Compound & Symmetry & System & Theory & Remark & Calculated band gap [eV] & lab value \\
\hline
orthorhombic Cu2Ti & Cmcm & (010) facet, thickness t = 6.8 Å & HSEsol & - & 0.00 & - \\
orthorhombic CrGaSe3 & Cmc21 & freestanding sheet, 2 ML & PBEsol+DMFT & - & 0.95 & - \\
trigonal TaTiW & P3m1 & - & LDA & - & 0.00 & - \\
Si2SeS & C2 & - & HSE06 & - & 0.68 & - \\
hexagonal IrLa3Pd2Sn3 & P-62m & (10-10) facet, thickness t = 6.5 Å & PBEsol & - & 0.00 & - \\
Zr2TiRuN4 & P21/m & (010) surface, 4.8 Å film & HSE06 & - & 0.00 & - \\
monoclinic AlAsGa2In2P4 & Cm & - & r²SCAN+D4 & - & 1.51 & - \\
TaCoNi2 & I-4m2 & (100) surface, 7.2 Å film & r²SCAN & - & 0.00 & - \\
rock-salt NpTe & - & - & PBEsol+SOC & - & 0.00 & - \\
monoclinic Ba2HfO8Zr2 & C2/m & - & DSH & - & 6.95 & - \\
AgCu3Al3 & R3m & (11-20) surface, 5.5 Å film & PBEsol & - & 0.00 & - \\
Ca4Zn2Cd2AsP3 & Pm & - & r²SCAN0 & - & 2.09 & - \\
orthorhombic Be3S2Te2Zn & Cmm2 & - & WC & - & 1.24 & - \\
tetragonal LaO4Ta & I41/a & - & N12-SX & - & 6.45 & - \\
tetragonal PbYb & P4/mmm & - & HSE06 & - & 0.00 & - \\
tetragonal CoSi2WZr & I-4m2 & (100) facet, thickness t = 5.6 Å & HISS & - & 0.00 & - \\
tetragonal GaP & P42/mnm & - & HSE06 & - & 1.87 & GaP (F-43m): band gap 2.24 eV (p-type) \\
KGeNO & Pca21 & (100) surface, 14.4 Å film & HISS+SOC & - & 4.47 & - \\
KZnSb & P-6m2 & (11-20) surface, 11.2 Å film & optPBE-vdW & - & 0.55 & - \\
CaMg5Se6 & P31m & - & HSE06 & - & 3.57 & - \\
KInO2 & P63/mmc & (11-20) surface, 6.6 Å film & HISS & - & 4.01 & - \\
tetragonal Au2Si2Yb & I4/mmm & - & r²SCAN+SOC & - & 0.00 & - \\
tetragonal MnNb8 & I4/mmm & (100) facet, thickness t = 9.7 Å & HSE06 & - & 0.00 & - \\
tetragonal MoRh4Zr5 & P4/mmm & (110) facet, thickness t = 4.7 Å & r²SCAN & - & 0.00 & - \\
monoclinic Mn3NaO6 & C2/m & (010) facet, thickness t = 16.9 Å & SOGGA & - & 0.00 & - \\
rhombohedral CGeSi6 & R3m & - & BLYP & - & 0.00 & - \\
V3Ru2Ga2 & R-3m & (10-11) surface, 3.6 Å film & PBEsol & - & 0.00 & - \\
AgAu6In2 & - & thin film exposing the (100) face, about 9 Å thick, with tin in place of the outermost indium & BEEF-vdW & - & 0.00 & - \\
tetragonal CeKSe4 & P4/nbm & (100) facet, thickness t = 12.5 Å & HSE06 & doubtful & 1.96 & bulk CeKSe4 (P4/nbm): band gap 1.59 eV \\
monoclinic As2Ba4CdSb2Zn & Cm & - & vdW-DF3-opt2 & doubtful: the gap is so narrow that the bands may be crossed or inverted & 0.12 & - \\
PdZn3 & I4/mmm & (100) surface, 3.8 Å film & PBEsol & - & 0.00 & - \\
hexagonal Al2C & P63/mmc & (11-20) facet, thickness t = 9.3 Å & HSE06 & - & 0.46 & - \\